When decomposition of adsorbed CF$_{2}$C(O)CC(CF$_{3}$)O to adsorbed CC(CF$_{3}$)O and adsorbed CF$_{2}$CO on the Rh(211) surface is calculated with harmonic transition-state theory on optB88-vdW//rev-vdW-DF2 (remark: the same calculation in rev-vdW-DF2 missed its lab check on barriers), the log10 of the forward rate constant in s⁻¹ (200 °C) is 3.0, the log10 of the forward rate constant in s⁻¹ (300 °C) is 4.8, the log10 of the forward rate constant in s⁻¹ (400 °C) is 6.1 and the log10 of the backward rate constant in s⁻¹ (300 °C, per site at unit coverages) is -0.8.
We ran harmonic transition-state theory on optB88-vdW//rev-vdW-DF2 on the dissociation of adsorbed CH$_{2}$COH into adsorbed CH$_{2}$CO and H on Ir(111) (remark: the same calculation in rev-vdW-DF2 missed its lab check on barriers) and found that its log10 of the forward rate constant in s⁻¹ (200 °C) is 8.1, its log10 of the forward rate constant in s⁻¹ (300 °C) is 8.9, its log10 of the forward rate constant in s⁻¹ (400 °C) is 9.5 and its log10 of the backward rate constant in s⁻¹ (300 °C, per site at unit coverages) is 7.9.
When the reaction Al(C2H5)(EtCp)* → Al(EtCp)* + C2H5* on Al/Co-terminated CoAl(110) is calculated with harmonic transition-state theory on optB88-vdW//rev-vdW-DF2 (remark: the same calculation in rev-vdW-DF2 missed its lab check on barriers; the program warned about an electronic state), the log10 of the forward rate constant in s⁻¹ (200 °C) is -2.3, the log10 of the forward rate constant in s⁻¹ (300 °C) is 0.1 and the log10 of the forward rate constant in s⁻¹ (400 °C) is 1.8.
We ran harmonic transition-state theory on optB88-vdW//rev-vdW-DF2 on the reaction Mo(NH3)F6* → Mo(NH3)F5* + F* on Mo/N-terminated β-Mo2N(001) (remark: the same calculation in rev-vdW-DF2 missed its lab check on barriers; the program warned about an electronic state) and found that its log10 of the forward rate constant in s⁻¹ (200 °C) is 11.6, its log10 of the forward rate constant in s⁻¹ (300 °C) is 11.9, its log10 of the forward rate constant in s⁻¹ (400 °C) is 12.2 and its log10 of the backward rate constant in s⁻¹ (300 °C, per site at unit coverages) is 7.1.
We ran harmonic transition-state theory on optB88-vdW//rev-vdW-DF2 on splitting of CNH$_{2}$* into NH$_{2}$* and C* on Al-terminated θ-CuAl$_{2}$(001) (remark: the same calculation in rev-vdW-DF2 missed its lab check on barriers) and found that its log10 of the forward rate constant in s⁻¹ (200 °C) is 6.5, its log10 of the forward rate constant in s⁻¹ (300 °C) is 7.7, its log10 of the forward rate constant in s⁻¹ (400 °C) is 8.6 and its log10 of the backward rate constant in s⁻¹ (300 °C, per site at unit coverages) is -2.2.
When CH_ads + O_ads → OH_ads + C$_{ads}$ on the (111) surface of platinum is calculated with harmonic transition-state theory on RPBE//rev-vdW-DF2, the log10 of the forward rate constant in s⁻¹ (200 °C, per site at unit coverages) is -6.6, the log10 of the forward rate constant in s⁻¹ (300 °C, per site at unit coverages) is -3.1, the log10 of the forward rate constant in s⁻¹ (400 °C, per site at unit coverages) is -0.6 and the log10 of the backward rate constant in s⁻¹ (300 °C, per site at unit coverages) is 1.1.
When H loss from cyclo[C(CHC)CCCHCHCH]* to the surface, giving cyclo[C(CC)CCCHCHCH]* + H*, on Mo(321) is calculated with harmonic transition-state theory on r2SCAN+rVV10//rev-vdW-DF2 (remark: the same calculation in rev-vdW-DF2 missed its lab check on barriers), the log10 of the forward rate constant in s⁻¹ (200 °C) is 3.2, the log10 of the forward rate constant in s⁻¹ (300 °C) is 5.0, the log10 of the forward rate constant in s⁻¹ (400 °C) is 6.2 and the log10 of the backward rate constant in s⁻¹ (300 °C, per site at unit coverages) is 1.7.
We ran harmonic transition-state theory on RPBE//rev-vdW-DF2 on the reaction Ru(OH)* → RuO* + H* on Ru/Si-terminated CsCl-type RuSi(110) and found that its log10 of the forward rate constant in s⁻¹ (200 °C) is -4.2, its log10 of the forward rate constant in s⁻¹ (300 °C) is -1.4, its log10 of the forward rate constant in s⁻¹ (400 °C) is 0.6 and its log10 of the backward rate constant in s⁻¹ (300 °C, per site at unit coverages) is 2.9.
When the reaction Ru(tmm)(CO)* → Ru(tmm)* + CO* on Ru(0001) (tmm: trimethylenemethane) is calculated with harmonic transition-state theory on rev-vdW-DF2 (remark: this method missed its lab check on barriers), the log10 of the forward rate constant in s⁻¹ (200 °C) is 7.5, the log10 of the forward rate constant in s⁻¹ (300 °C) is 8.4, the log10 of the forward rate constant in s⁻¹ (400 °C) is 9.1 and the log10 of the backward rate constant in s⁻¹ (300 °C, per site at unit coverages) is 10.1.
When the NiSi$_{2}$(111) surface reaction SiH$_{2}$N(C(CH$_{3}$)(NCH(CH$_{3}$)$_{2}$))(CH(CH$_{3}$)$_{2}$) → iPr-amd + SiH$_{2}$ (Si termination, all species adsorbed) (iPr-amd: N,N'-diisopropylacetamidinate) is calculated with harmonic transition-state theory on rev-vdW-DF2 (remark: this method missed its lab check on barriers), the log10 of the forward rate constant in s⁻¹ (200 °C) is 6.3, the log10 of the forward rate constant in s⁻¹ (300 °C) is 7.6, the log10 of the forward rate constant in s⁻¹ (400 °C) is 8.5 and the log10 of the backward rate constant in s⁻¹ (300 °C, per site at unit coverages) is 7.2.
When the elementary step MoI$_{4}$* + SiI$_{3}$* → MoI$_{3}$* + SiI$_{4}$* on Si-terminated Mo$_{5}$Si$_{3}$(110) is calculated with harmonic transition-state theory on RPBE//rev-vdW-DF2 (remark: close to its periodic image, so may depend on the cell's size; the saddle is only one stage's, and another may be higher; DFT didn't follow the whole path), the log10 of the forward rate constant in s⁻¹ (200 °C, per site at unit coverages) is -3.9, the log10 of the forward rate constant in s⁻¹ (300 °C, per site at unit coverages) is -1.0, the log10 of the forward rate constant in s⁻¹ (400 °C, per site at unit coverages) is 1.1 and the log10 of the backward rate constant in s⁻¹ (300 °C, per site at unit coverages) is -14.7.
When the reaction Si$_{3}$H$_{8}$* + Cl* → SiH$_{3}$SiH$_{2}$SiH$_{2}$* + HCl* on Si-terminated Mo$_{3}$Si(110) is calculated with harmonic transition-state theory on optB88-vdW//rev-vdW-DF2 (remark: the same calculation in rev-vdW-DF2 missed its lab check on barriers), the log10 of the forward rate constant in s⁻¹ (200 °C, per site at unit coverages) is 0.9, the log10 of the forward rate constant in s⁻¹ (300 °C, per site at unit coverages) is 3.0 and the log10 of the forward rate constant in s⁻¹ (400 °C, per site at unit coverages) is 4.5.
We ran harmonic transition-state theory on optB88-vdW//rev-vdW-DF2 on the elementary step SiBr$_{3}$CH$_{3}$* → SiBr$_{3}$* + CH$_{3}$* over the Si termination of C49-TiSi$_{2}$(021) indexed with a < c < b (remark: the same calculation in rev-vdW-DF2 missed its lab check on barriers) and found that its log10 of the forward rate constant in s⁻¹ (200 °C) is -4.4, its log10 of the forward rate constant in s⁻¹ (300 °C) is -1.3, its log10 of the forward rate constant in s⁻¹ (400 °C) is 0.9, its log10 of the backward rate constant in s⁻¹ (300 °C, per site at unit coverages) is -7.5 and its log10 of the reaction probability per collision from the gas (300 °C) is -13.7.
When the cleavage of chain-like *C6 into *CCCCC and *C on the Si-terminated (10$\bar{1}$2) facet of NbSi$_{2}$ (chain-C6: a chain of bare carbon atoms) is calculated with harmonic transition-state theory on RPBE//rev-vdW-DF2 (remark: the surface itself rearranges), the log10 of the forward rate constant in s⁻¹ (200 °C) is -6.6, the log10 of the forward rate constant in s⁻¹ (300 °C) is -3.0, the log10 of the forward rate constant in s⁻¹ (400 °C) is -0.5 and the log10 of the backward rate constant in s⁻¹ (300 °C, per site at unit coverages) is 2.1.
We ran harmonic transition-state theory on r2SCAN+rVV10//rev-vdW-DF2 on the reaction Ta(NH)I5* + H* → Ta(NH)I4* + HI* on N-terminated ε-TaN(10-11) (remark: the same calculation in rev-vdW-DF2 missed its lab check on barriers; may include the slab's own magnetism; a pose with a barely broken bond is lower; the barrier may be far too high, as the path may not begin at the reactant's lowest pose; probably too high; only an estimate, as no saddle converged) and found that its log10 of the forward rate constant in s⁻¹ (200 °C, per site at unit coverages) is -10.8, its log10 of the forward rate constant in s⁻¹ (300 °C, per site at unit coverages) is -6.3 and its log10 of the forward rate constant in s⁻¹ (400 °C, per site at unit coverages) is -3.1.
We ran harmonic transition-state theory on rev-vdW-DF2 on the elementary step TaBr$_{5}$* + SiH$_{3}$* → TaBr$_{4}$* + SiH$_{3}$Br* on Si-terminated TaSi$_{2}$(10$\bar{1}$2) (remark: this method missed its lab check on barriers; a lower path, on which other bonds change too, may exist; the barrier may be far too high, as the path may not begin at the reactant's lowest pose; only an estimate, as no saddle converged) and found that its log10 of the forward rate constant in s⁻¹ (200 °C, per site at unit coverages) is -2.9, its log10 of the forward rate constant in s⁻¹ (300 °C, per site at unit coverages) is -0.1, its log10 of the forward rate constant in s⁻¹ (400 °C, per site at unit coverages) is 1.9 and its log10 of the backward rate constant in s⁻¹ (300 °C, per site at unit coverages) is 1.7.